Computed values

formula & space group & functional & result \\
\hline
Pd$_2$InSn intermetallic & Pmmn & r²SCAN & N_4d(E$_F$) of Pd in states/(eV·Pd atom) 0.24; N_5s(E$_F$) of In in states/(eV·In atom) 0.085; N_5p(E$_F$) of In in states/(eV·In atom) 0.43; N_5s(E$_F$) of Sn in states/(eV·Sn atom) 0.081; N_5p(E$_F$) of Sn in states/(eV·Sn atom) 0.65 \\
InBi4 & C2/m & r2SCAN+rVV10 & N_5s(E$_F$) of In in states/(eV·In atom) 0.11; N_5p(E$_F$) of In in states/(eV·In atom) 0.31; N_6s(E$_F$) of Bi in states/(eV·Bi atom) 0.044; N_6p(E$_F$) of Bi in states/(eV·Bi atom) 0.47 \\
Fe$_5$Co$_6$Rh intermetallic & Cmmm & r²SCAN & N_3d(E$_F$) of Fe in states/(eV·Fe atom) 0.39; N_3d(E$_F$) of Co in states/(eV·Co atom) 0.37; N_4d(E$_F$) of Rh in states/(eV·Rh atom) 1.06 \\
barium niobium vanadium oxide (BaNbV$_2$O$_8$) & C2/m & r2SCAN+U & N_5d(E$_F$) of Ba in states/(eV·Ba atom) 0.018; N_4d(E$_F$) of Nb in states/(eV·Nb atom) 0.52; N_3d(E$_F$) of V in states/(eV·V atom) 0.47; N_2p(E$_F$) of O in states/(eV·O atom) 0.036 \\
Mg$_2$LaGeSi & I4mm & r²SCAN & N_5d(E$_F$) of La in states/(eV·La atom) 0.91; N_4f(E$_F$) of La in states/(eV·La atom) 0.11; N_4s(E$_F$) of Ge in states/(eV·Ge atom) 0.063; N_4p(E$_F$) of Ge in states/(eV·Ge atom) 0.33; N_3p(E$_F$) of Si in states/(eV·Si atom) 0.34 \\
lithium plutonium antimonide (Li$_3$PuSb$_2$) & P$\bar{3}$m1 & r²SCAN & N_6d(E$_F$) of Pu in states/(eV·Pu atom) 0.010; N_5f(E$_F$) of Pu in states/(eV·Pu atom) 0.44; N_5s(E$_F$) of Sb in states/(eV·Sb atom) 0.00; N_5p(E$_F$) of Sb in states/(eV·Sb atom) 0.006 \\
Sr$_2$Cu$_2$In intermetallic & Immm & r²SCAN & N_4d(E$_F$) of Sr in states/(eV·Sr atom) 0.44; N_3d(E$_F$) of Cu in states/(eV·Cu atom) 0.081; N_5s(E$_F$) of In in states/(eV·In atom) 0.029; N_5p(E$_F$) of In in states/(eV·In atom) 0.98 \\
ordered Mg$_{0.5}$Zn$_{0.5}$Cu$_2$ & F$\bar{4}$3m & r²SCAN & N_3d(E$_F$) of Cu in states/(eV·Cu atom) 0.11; N_3d(E$_F$) of Zn in states/(eV·Zn atom) 0.005 \\
Ce$_3$Ga intermetallic & Pm$\bar{3}$m & r²SCAN & N_5d(E$_F$) of Ce in states/(eV·Ce atom) 0.57; N_4f(E$_F$) of Ce in states/(eV·Ce atom) 1.41; N_4s(E$_F$) of Ga in states/(eV·Ga atom) 0.010; N_4p(E$_F$) of Ga in states/(eV·Ga atom) 0.24 \\
Mg$_2$VAu$_8$ intermetallic & C2/m & r²SCAN & N_3d(E$_F$) of V in states/(eV·V atom) 1.23; N_5d(E$_F$) of Au in states/(eV·Au atom) 0.071 \\
vanadium nickel phosphide (VNi$_4$P$_{16}$) & C2/c & r²SCAN & N_3d(E$_F$) of V in states/(eV·V atom) 0.54; N_3d(E$_F$) of Ni in states/(eV·Ni atom) 0.47; N_3p(E$_F$) of P in states/(eV·P atom) 0.18 \\
Y$_3$CSe & C2/c & r²SCAN & N_4d(E$_F$) of Y in states/(eV·Y atom) 0.58; N_2p(E$_F$) of C in states/(eV·C atom) 0.067; N_4p(E$_F$) of Se in states/(eV·Se atom) 0.043 \\
Y$_5$Mg$_4$In intermetallic & P4/mmm & r²SCAN & N_4d(E$_F$) of Y in states/(eV·Y atom) 1.36; N_5s(E$_F$) of In in states/(eV·In atom) 0.015; N_5p(E$_F$) of In in states/(eV·In atom) 0.30 \\
Y$_4$GePS$_2$ & P2/m & r²SCAN & N_4d(E$_F$) of Y in states/(eV·Y atom) 0.33; N_4s(E$_F$) of Ge in states/(eV·Ge atom) 0.001; N_4p(E$_F$) of Ge in states/(eV·Ge atom) 0.11; N_3p(E$_F$) of P in states/(eV·P atom) 0.057; N_3p(E$_F$) of S in states/(eV·S atom) 0.047 \\
La$_2$Pd$_3$InGa$_4$ intermetallic & P$\bar{4}$m2 & r²SCAN & N_4p(E$_F$) of Ga in states/(eV·Ga atom) 0.52 \\
ScAg3Zn2 & P63/mmc & r²SCAN & N_3d(E$_F$) of Sc in states/(eV·Sc atom) 1.26; N_4d(E$_F$) of Ag in states/(eV·Ag atom) 0.054; N_3d(E$_F$) of Zn in states/(eV·Zn atom) 0.008 \\
MnRh$_4$CuAl$_2$ intermetallic & P4/mmm & r²SCAN & N_3d(E$_F$) of Mn in states/(eV·Mn atom) 0.40; N_4d(E$_F$) of Rh in states/(eV·Rh atom) 0.76; N_3d(E$_F$) of Cu in states/(eV·Cu atom) 0.32; N_3p(E$_F$) of Al in states/(eV·Al atom) 0.15 \\
Sr$_3$In$_4$ intermetallic & Immm & r²SCAN & N_4d(E$_F$) of Sr in states/(eV·Sr atom) 0.39; N_5s(E$_F$) of In in states/(eV·In atom) 0.021; N_5p(E$_F$) of In in states/(eV·In atom) 0.39 \\
La$_2$IrPdAu intermetallic & P4/nmm & r²SCAN & N_5d(E$_F$) of La in states/(eV·La atom) 0.40; N_4f(E$_F$) of La in states/(eV·La atom) 0.046; N_5d(E$_F$) of Ir in states/(eV·Ir atom) 0.11; N_4d(E$_F$) of Pd in states/(eV·Pd atom) 0.096; N_5d(E$_F$) of Au in states/(eV·Au atom) 0.025 \\
Fe$_2$MnAl intermetallic & P4mm & r²SCAN & N_3d(E$_F$) of Fe in states/(eV·Fe atom) 0.79; N_3d(E$_F$) of Mn in states/(eV·Mn atom) 0.51; N_3p(E$_F$) of Al in states/(eV·Al atom) 0.18 \\
zirconium titanium palladium phosphide (Zr$_2$TiPd$_4$P$_4$) & Pm & r²SCAN & N_4d(E$_F$) of Zr in states/(eV·Zr atom) 0.18; N_3d(E$_F$) of Ti in states/(eV·Ti atom) 0.38; N_4d(E$_F$) of Pd in states/(eV·Pd atom) 0.072; N_3p(E$_F$) of P in states/(eV·P atom) 0.068 \\
V$_6$PtIn intermetallic & Pm$\bar{3}$ & r²SCAN & N_3d(E$_F$) of V in states/(eV·V atom) 1.09; N_5d(E$_F$) of Pt in states/(eV·Pt atom) 0.32; N_5s(E$_F$) of In in states/(eV·In atom) 0.024; N_5p(E$_F$) of In in states/(eV·In atom) 0.21 \\
YHf$_2$Co$_2$ intermetallic & I4/mmm & r²SCAN & N_4d(E$_F$) of Y in states/(eV·Y atom) 0.55; N_5d(E$_F$) of Hf in states/(eV·Hf atom) 0.53; N_3d(E$_F$) of Co in states/(eV·Co atom) 0.37 \\
Fe$_2$Ni$_5$Ir intermetallic & Pbam & r²SCAN & N_3d(E$_F$) of Fe in states/(eV·Fe atom) 0.23; N_3d(E$_F$) of Ni in states/(eV·Ni atom) 0.41; N_5d(E$_F$) of Ir in states/(eV·Ir atom) 0.39 \\
V$_5$MnFe$_6$ intermetallic & Cmmm & r²SCAN & N_3d(E$_F$) of V in states/(eV·V atom) 0.63; N_3d(E$_F$) of Mn in states/(eV·Mn atom) 0.44; N_3d(E$_F$) of Fe in states/(eV·Fe atom) 0.59 \\
LaMg$_2$In intermetallic & F$\bar{4}$3m & r²SCAN & N_5d(E$_F$) of La in states/(eV·La atom) 0.45; N_4f(E$_F$) of La in states/(eV·La atom) 0.16; N_5s(E$_F$) of In in states/(eV·In atom) 0.079; N_5p(E$_F$) of In in states/(eV·In atom) 0.15 \\
AuInSn intermetallic & Pnma & r²SCAN & N_5d(E$_F$) of Au in states/(eV·Au atom) 0.078; N_5s(E$_F$) of In in states/(eV·In atom) 0.086; N_5p(E$_F$) of In in states/(eV·In atom) 0.26; N_5s(E$_F$) of Sn in states/(eV·Sn atom) 0.090; N_5p(E$_F$) of Sn in states/(eV·Sn atom) 0.32 \\
hafnium palladium antimonide (HfPdSb) & Pnma & r²SCAN & N_5d(E$_F$) of Hf in states/(eV·Hf atom) 0.68; N_4d(E$_F$) of Pd in states/(eV·Pd atom) 0.13; N_5s(E$_F$) of Sb in states/(eV·Sb atom) 0.007; N_5p(E$_F$) of Sb in states/(eV·Sb atom) 0.080 \\
Ti8Ni3Ru & P4/mmm & r²SCAN & N_3d(E$_F$) of Ti in states/(eV·Ti atom) 0.71; N_3d(E$_F$) of Ni in states/(eV·Ni atom) 0.44; N_4d(E$_F$) of Ru in states/(eV·Ru atom) 0.31 \\
CaYGa$_2$ intermetallic & P4/mmm & r²SCAN & N_3d(E$_F$) of Ca in states/(eV·Ca atom) 0.28; N_4d(E$_F$) of Y in states/(eV·Y atom) 0.78; N_4s(E$_F$) of Ga in states/(eV·Ga atom) 0.036; N_4p(E$_F$) of Ga in states/(eV·Ga atom) 0.36 \\
ZnTi$_4$GeN$_2$ & P$\bar{6}$m2 & r²SCAN & N_3d(E$_F$) of Ti in states/(eV·Ti atom) 0.83; N_3d(E$_F$) of Zn in states/(eV·Zn atom) 0.025; N_4s(E$_F$) of Ge in states/(eV·Ge atom) 0.031; N_4p(E$_F$) of Ge in states/(eV·Ge atom) 0.27; N_2p(E$_F$) of N in states/(eV·N atom) 0.058 \\
Sr$_8$Rh$_2$Pd intermetallic & P$\bar{1}$ & r²SCAN & N_4d(E$_F$) of Sr in states/(eV·Sr atom) 0.46; N_4d(E$_F$) of Rh in states/(eV·Rh atom) 0.41; N_4d(E$_F$) of Pd in states/(eV·Pd atom) 0.037 \\